Within PET-OMAD-S (machine-learned potential), hexagonal Au$_5$Ag [P-62m] is found to have a softest optical mode frequency at q = 0 (negative if unstable) of 49.45 cm^-1. monoclinic MgSnO$_3$ [P2$_1$/m] was studied in BEEF-vdW, where its softest optical mode frequency at q = 0 (negative if unstable) equals 87.16 cm^-1. orthorhombic YZrAg$_4$ [Cmmm] was studied in PBEsol, where its softest optical mode frequency at q = 0 (negative if unstable) equals 19.68 cm^-1, its λ$_e$-ph equals 0.165 and its electronic mean free path at room temperature equals 11.40 nm. Within PET-OMat-S (machine-learned potential), orthorhombic Ni$_2$AuCu [Cmmm] is found to have a softest optical mode frequency at q = 0 (negative if unstable) of 72.56 cm^-1.